Simulation summary

Compound & Symmetry & Case & Theory & Remark & Specific surface energy [J/m2] & experimental value \\
\hline
ordered FeSe0.5Te0.5(100) slab & Pmmn & slab thickness = 7.8 Å & PBEsol & - & 0.64 & - \\
beta-Si3N4(0001) slab & - & slab thickness = 7.3 Å & PET-MAD-S 1.6 (machine-learned potential) & - & 3.00 & Si3N4 (phase not stated): mean surface energy 1.8 J/m² (powder, clean, not oxidised) \\
MoW5(010) slab & Cmmm & slab thickness = 6.7 Å & EAM (force field) & - & 2.62 & - \\
arsenopyrite FeAsS(001) slab & - & slab thickness = 10.7 Å & LAK & doubtful: it includes the strain energy of another functional's geometry & 1.02 & - \\
hexagonal close-packed Mg(10-10) slab & - & slab thickness = 22.0 Å & PBE+D3(BJ) & doubtful: it includes the strain energy of another functional's geometry & 0.83 & Mg (P63/mmc): mean surface energy 0.79 J/m² \\
bcc Fe(001) slab & - & slab thickness = 15.6 Å & EAM (force field) & - & 2.46 & Fe (Im-3m): mean surface energy 1.95 J/m² (in ultra high vacuum or helium) \\
Sc2TiSiO7(010) slab & Cm & slab thickness = 4.3 Å & rigid-ion Morse (force field) & - & 1.59 & - \\
ordered Zr0.5Ti0.5O2(010) slab & P21212 & slab thickness = 7.7 Å & PET-MAD-S 1.6 (machine-learned potential) & - & 1.43 & - \\
CoNiSi2 & Pmm2 & (110) surface, 8.7 Å film & PET-OMat-S (machine-learned potential) & - & 1.16 & - \\
Pt3Au2Ag(010) slab & Amm2 & slab thickness = 4.2 Å & BLYP & doubtful: it includes the strain energy of another functional's geometry & 1.01 & - \\
hcp Pd(0001) slab & - & slab thickness = 13.7 Å & MEAM (force field) & - & 1.38 & Pd (fcc, Fm-3m): mean surface energy 2.1 J/m² \\
InGaAlSb3(11-20) slab & P3m1 & slab thickness = 6.6 Å & PET-MAD-S 1.6 (machine-learned potential) & - & 0.56 & - \\
ThBi2(100) slab & P4/nmm & slab thickness = 9.0 Å & r2SCAN & - & 0.89 & - \\
chalcostibite CuSbS2 & Pnma & (100) surface, 9.2 Å film & PW91 & - & 0.39 & - \\
Cd2ZnSeTe2(010) slab & Imm2 & slab thickness = 8.8 Å & r2SCAN & - & 0.30 & - \\
CoAg2Cu & Ama2 & (100) surface, 8.6 Å film & PBEsol & - & 1.25 & - \\